Calculated properties

- Ge2Sb2S5 (P-3m1): rev-vdW-DF2 calculated E_g 0.4 eV
- As2STe2 (Cm): DFT-LDA (remark: doubtful: the gap is so narrow that the bands may be crossed or inverted) calculated E_g 0.1 eV
- TiGe2, (001) film, about 11 Å thick, with Si for the outermost Ti: DFT (PBEsol) calculated E_g 0.0 eV
- L21 Co2FeAl, (110) surface plane, 4.0-Å-thick slab: DFT (PBE) calculated E_g 0.0 eV